We ran revPBE on FeCo2PtB4 (No. 6) (remark: doubtful) and found that its electronic density of states near the Fermi level (within about 0.2 eV) is 0.236 states/eV per atom.